cubic tungsten (Im-3m, #229) (under (110)[1-10] shear, all other stress components relaxed) was studied in r²SCAN, where its interatomic distance of the W-W neighbours stretched most by the load at 0% strain in shear equals 3.167 angstrom, its interatomic distance of the W-W neighbours stretched most by the load at 1.4% strain in shear equals 3.189 angstrom, its interatomic distance of the W-W neighbours stretched most by the load at 3.5% strain in shear equals 3.224 angstrom, its interatomic distance of the W-W neighbours stretched most by the load at 7% strain in shear equals 3.285 angstrom, its interatomic distance of the W-W neighbours stretched most by the load at 10.5% strain in shear equals 3.349 angstrom and its interatomic distance of the W-W neighbours stretched most by the load at 14% strain in shear equals 3.416 angstrom.